Simulation summary

GaNi₂AgF₈ in No. 65, neutral fluorine vacancy (VF) (3-fold site), supercell size: 24 atoms; HSE06; computed max. energy gap near E_F 1.464 eV; computed HOMO-LUMO energy gap ΔE_HL 1.037 eV; total magnetic moment per cell 7 μ_B; largest atomic spin magnetic moment 1.794 μ_B
PbPoMnO₆ in No. 149, neutral oxygen vacancy (VO), supercell size: 27 atoms; HSE06; computed max. energy gap near E_F 1.346 eV; computed HOMO-LUMO energy gap ΔE_HL 1.346 eV; total magnetic moment per cell 7 μ_B; largest atomic spin magnetic moment 2.955 μ_B
Cd₇MgO₈ in No. 156; HSE12s; computed max. energy gap near E_F 1.743 eV; computed HOMO-LUMO energy gap ΔE_HL 1.743 eV
Sn₂SSe₃ in No. 1; HSE06+D3(BJ); computed max. energy gap near E_F 1.351 eV; computed HOMO-LUMO energy gap ΔE_HL 1.351 eV
LaCu3S3 in R-3, Y substituting for La, 1 in 4; r2SCAN0; computed max. energy gap near E_F 3.081 eV; computed HOMO-LUMO energy gap ΔE_HL 3.081 eV
ZnN₂F₂ in No. 12, gallium-on-zinc substitution (GaZn), sublattice concentration 1/7; HSE06+D3(BJ); computed max. energy gap near E_F 6.686 eV; computed HOMO-LUMO energy gap ΔE_HL 0.000 eV
VMgI₄, neutral iodine vacancy (Vac_I) (next to 1 Mg and 2 V) in a sheet, supercell size: 36 atoms; HSEsol; computed max. energy gap near E_F 1.578 eV; computed HOMO-LUMO energy gap ΔE_HL 1.520 eV; total magnetic moment per cell 19 μ_B; largest atomic spin magnetic moment 2.861 μ_B
K2Cu3Ge5O14 in P-1, In substituting for Ge (site 3 of 3), 1 in 5; HSEsol (remark: doubtful); computed max. energy gap near E_F 1.114 eV